Calculations on MgAs2 (space group I4_122) with DFT (LDA) yield a Hill shear modulus of 16.98 GPa, a Young's modulus (Voigt–Reuss–Hill average) of 45.08 GPa, an elastic stiffness c11 of 48.39 GPa, an elastic stiffness c12 of 40.27 GPa, an elastic stiffness c13 of 33.37 GPa and an elastic stiffness c33 of 89.91 GPa.